- ReIr3 (space group P63/mmc): DFT (PBEsol) volume per atom 14.1 Å³/atom
- YbGa2Al2 (space group I4/mmm): SevenNet-l3i5 (machine-learned potential) bulk modulus B$_{0}$ 55 GPa
- triclinic K$_{4}$AuI$_{2}$Cl (space group P$\bar{1}$, No. 2): PET-MAD-S 1.6 (machine-learned potential) (remark: without LO-TO splitting) top zone-centre optical mode 152 cm⁻¹
- trigonal Mg$_{4}$SnSiO$_{8}$ (space group P3m1, No. 156): BLYP+D3 orientationally averaged effective hole mass (harmonic average) 2.906 m₀
- rhombohedral LuGaB$_{2}$O$_{6}$ (space group R$\bar{3}$, No. 148), +1.5% equibiaxial strain in (0001): hybrid DFT (HSE06) calculated lowest direct band-gap energy E$_{dir}$ 6.865 eV
- C12H4Br4O2 (space group P21/c), at 6 GPa: r2SCAN0 calculated E$_{gap}$ 1.95 eV
- trigonal TiV$_{3}$S$_{2}$Se$_{4}$Te$_{2}$ (space group P3m1, No. 156): rev-vdW-DF2 calculated E$_{gap}$ 0.00 eV
- trigonal TiCuB (space group P$\bar{3}$m1, No. 164), -3% equibiaxial strain in (0001): DFT (r2SCAN) volume per atom 11.2 Å³/atom
- trigonal Mn$_{2}$Pd$_{5}$Co (space group P3m1, No. 156): DFT (PBEsol) enthalpy of formation 0.05 eV/atom
- rhombohedral Mn$_{2}$Pd$_{4}$InSn (space group R$\bar{3}$m, No. 166), nonmagnetic calculation: vdW-DF-cx DOS within ~0.4 eV of E$_{F}$ 1.831 states/eV per atom
- Nb3Ru (space group P4/mmm): AM05 DOS within ~0.2 eV of E$_{F}$ 0.555 states/eV per atom, ⟨v$_{F}$⟩ 5.439 10⁵ m/s
- cubic BaSrCrNbO$_{6}$ (space group F$\bar{4}$3m, No. 216), AFM, alternating (111) planes: GAM net magnetization 0.00 μ_B/atom
- trigonal Na$_{2}$TiF$_{6}$ (space group P$\bar{3}$1m, No. 162): rMS-RPBEl enthalpy of formation -3.06 eV/atom
- hexagonal Y$_{3}$Pd$_{2}$In$_{3}$ (space group P$\bar{6}$2m, No. 189), -2.4% equibiaxial strain in (0001): hybrid DFT (HSE06) average in-plane stress (tensile positive) -3.527 GPa
- monoclinic Sc$_{2}$V$_{2}$AsP$_{3}$O$_{16}$ (space group Cm, No. 8), AFM, alternating (001) planes: DFT (PBEsol) volume per atom 11.4 Å³/atom
- tetragonal CaPbMo$_{2}$O$_{8}$ (space group I$\bar{4}$, No. 82): DFT (PBEsol) enthalpy of formation -2.25 eV/atom
- Y2CrRu2 (space group Immm): MACE-MPA-0 (machine-learned potential) (remark: doubtful: it relaxed to a cell whose proportions differ from the given one's by over 8%) lowest ω$_{opt}$(Γ) (< 0 if imaginary) 55.27 cm⁻¹
- trigonal Co$_{3}$CuAl$_{2}$ (space group P3m1, No. 156), pressurized to 4.5 GPa: DFT (LDA) net magnetization 0.26 μ_B/atom
- monoclinic TaNb$_{2}$Ni$_{2}$Al$_{7}$ (space group Cm, No. 8), pressurized to 8 GPa: DFT (r2SCAN) cell parameter a 13.32 Å, b-axis length 5.313 Å, c-axis lattice parameter 4.844 Å, calculated density 6.533 g/cm3, avg. NN distance r$_{NN}$ 2.612 Å, smallest first-neighbour distance of tantalum 2.661 Å
- cubic TaCoNiPt (space group F$\bar{4}$3m, No. 216): DFT (PBEsol) (remark: without LO-TO splitting) top zone-centre optical mode 217 cm⁻¹
- tetragonal Sr$_{4}$MgO$_{5}$ (space group I4/mmm, No. 139): hybrid DFT (HSE06) volume per atom 16.0 Å³/atom
- trigonal Li3LuAs2 (space group P-3m1): HSE12 volume per atom 16.8 Å³/atom
- rhombohedral PtV$_{2}$Ge$_{4}$ (space group R$\bar{3}$m, No. 166): r2SCAN+rVV10 net magnetization 0.44 μ_B/atom
- orthorhombic Ni$_{2}$SbPO$_{8}$ (space group Imm2, No. 44): DFT (PBEsol) enthalpy of formation -1.27 eV/atom